With HSE06, we obtain for TaZr3C4 (Pm-3m) (in the TaTi3C4 lattice) a computed E_gap of 0.00 eV.

With BEEF-vdW, we obtain for In6N2P3As (P3m1) a volume per atom of 23.7 Å3/atom.

Calculations on In2Al3As3P2 (R3m) (at 3 GPa) with HSE06 yield a computed E_gap of 2.07 eV.

Calculations on Al6P5As (P3m1) (under 1 GPa pressure) with PBEsol yield a volume per atom of 20.7 Å3/atom.

Calculations on Ta2VMo (Fm-3m) with BEEF-vdW yield a computed E_gap of 0.00 eV.

With PBEsol, we obtain for Na (P63/mmc) an elastic stiffness c33 of 14.26 GPa, an elastic stiffness c44 of 2.84 GPa, an isotropic Poisson ratio (VRH) of 0.347, a polycrystalline longitudinal elastic wave velocity vl of 3.330 km s⁻¹, an aggregate shear-wave velocity VS of 1.614 km s⁻¹ and a Debye temperature from elastic constants of 163.1 K. As measured, it has a Debye temperature of 159 K (hcp, calorimetric). As measured, Na (Im-3m) has a Poisson's ratio of 0.315, a longitudinal speed of sound of 3310 m/s (293 K) and a transverse speed of sound of 1.7 km/s (293 K).

With PET-OMat-S (machine-learned potential), we obtain for Hg2Cd3S2Te3 (R3m) a volume per atom of 32.4 Å3/atom.

Calculations on CrCo2Al (I4/mmm) with r2SCAN yield an a-axis lattice constant of 4.007 angstrom, a unit cell dimension c of 5.661 angstrom, a calculated density of 7.190 g/cm³, a mean NN distance of 2.453 angstrom and a mean nearest-neighbour (NN) distance of chromium for a coordination number of 8 of 2.453 angstrom.

With PBEsol, we obtain for K2MgZnSTe2 (Cm) a volume per atom of 30.0 Å3/atom.

Calculations on Sn3HfO8 (C2/m) with PET-OMat-S (machine-learned potential) yield a volume per atom of 12.7 Å3/atom.

Calculations on La4In3Ga (R-3m) with r2SCAN yield an average DOS within approximately ±0.2 eV of the Fermi level of 0.486 states/eV per atom.

Calculations on CaRuN (P4_2/mmc) with r2SCAN+SOC yield an average DOS within approximately ±0.2 eV of the Fermi level of 0.533 states/eV per atom.

Calculations on Li4Zn4AsP3 (Cm) with PBEsol yield an effective mass of electrons of 0.20 m0.

With PBEsol, we obtain for TaPd6Zn (P4/mmm) an elastic stiffness c33 of 264.6 GPa, an elastic stiffness c44 of 113.6 GPa, an isotropic Poisson ratio (VRH) of 0.320, a polycrystalline longitudinal elastic wave velocity vl of 5.002 km s⁻¹, an aggregate shear-wave velocity VS of 2.571 km s⁻¹ and a Debye temperature from elastic constants of 350.9 K.

With HSE06, we obtain for MnRhTe (F-43m) a bulk modulus of 114 GPa.

With r2SCAN, we obtain for HfSeH2 (Pmn21) (+1% uniaxial strain along [100]) (remark: without LO-TO splitting) a maximum zone-center phonon frequency (no LO-TO splitting) of 1401 cm⁻¹.